- Pb₂RuCaO₆ (R3̄, #148), uniaxial strain ∥ [11̄00]: +4.5%: DFT-HSE06 theoretical bandgap 0.00 eV
- Sn₂NbSSe₅ (P3m1, #156): r²SCAN+D3(BJ) theoretical bandgap 0.00 eV
- GaBN₂ (P3m1, #156), biaxially strained by +2% in the (0001) plane, cell otherwise fixed: GW (G0W0 from r²SCAN) theoretical bandgap 4.86 eV
- zinc bromide (ZnBr₂) (I4̄2d, #122): DD-r²SCANH theoretical bandgap 5.87 eV
- lanthanum stannate (La₂Sn₂O₇) (Fd3̄m, #227), uniaxial strain ∥ [001]: -3%: PBE0 theoretical bandgap 5.08 eV; vs experimental value: unstrained La2Sn2O7 (pyrochlore, Fd-3m): band gap = 4.5 eV
- SnGe3O8 (C2/m), +1% uniaxial strain along [100]: GW (G0W0 from PBE) theoretical bandgap 3.14 eV
- ordered Sr₀.₅Ca₀.₅N₂ (C2, #5), at 4 GPa: DFT-r2SCAN theoretical bandgap 0.00 eV
- lithium barium orthosilicate (Li₂BaSiO₄) (I4̄2m, #121), (100) in-plane biaxial strain of +2%: DFT (LDA) theoretical bandgap 4.42 eV
- PtCrF₆ (P1̄, #2), spin-polarized, FM: HISS theoretical bandgap 4.20 eV
- Ta3Co4Ge2Si2 (Immm): DFT-PBEsol theoretical bandgap 0.00 eV
- Zr2Mn3Al (R-3m), at 5 GPa: DFT-PBEsol theoretical bandgap 0.00 eV
- C₆H₉N₃S₂ (P2₁, #4), at 0.5 GPa: HSE06+D3(BJ) theoretical bandgap 2.65 eV